1. TiC(100) surface without adsorbates, recoil ejection of C from the surface, C recoil perpendicular to and away from the surface, outermost site, 5 C–Ti surface bonds, cell area 0.75 nm², 0 K: r2SCAN molecular dynamics (remark: not checked against measurements) threshold recoil energy 9.33 eV, ratio of the threshold recoil energy to the frozen-atom removal energy 1.04